Within r2SCAN, Ti3Cu2In3 intermetallic (P-62m) is found to have a formation energy of -0.19 eV per atom.